Computed values

| Formula | Symmetry | Case | Functional | Remark | Isotropic ⁹¹Zr hyperfine coupling a [MHz] |
|---|---|---|---|---|---|
| monoclinic ZrO2 | P21/c | Ge on Zr's site next to a vacancy of O, charge -1, spin 1/2, on the O site with 3 Zr at a mean 2.09 Å, about C1 symmetry, nucleus: Zr with 6 O at 2.03 to 2.19 Å, 3.5 Å from the atom with the most spin | r2SCAN on HSE06 geometries | the isotropic part is numerically unsure by about 3 MHz; the isotropic part lacks core polarization; in a test radical the isotropic part was over 25% off the all-electron value | -23.5 |